First-principles data

crystal, symmetry, system, method, electron affinity [eV]
(100)-oriented tetragonal NiCaAsN surface, No. 129, 3.7 Å film, PBEsol, 3.28